Sc₈GeP₃Se₄ in R3̄m; r²SCAN; ⟨q_Bader⟩(Sc) 1.66 e; ⟨q_Bader⟩(Ge) -1.89 e; ⟨q_Bader⟩(P) -1.90 e; ⟨q_Bader⟩(Se) -1.42 e
Na₂ErYSe₄ in P2/m; r2SCAN+rVV10; hole effective mass along the b axis 0.54 m_e; effective hole mass parallel to a 0.54 m_e; hole effective mass perpendicular to the ab plane 2.8 m_e